Calculated properties

- hydroxylated wz-ZnO(0001) (5.6 μ-OH nm⁻²), surface Zn atom (bonded to 4 O; 1.3 Å below the adsorbate-free surface's top heavy atom; one of 3 alike) beside intact adsorbed Si2H6, coverage 0.92 per nm²: r2SCAN ΔSCF on r2SCAN+rVV10 geometries (remark: its lab check passed, but had no case like this; the slab has an unscreened polarization field; at best metastable, as a reacted form is lower; a bond of the surface opens) final-state (screening) part of the Zn 2p3/2 shift (relative to the substrate's own line) 0.23 eV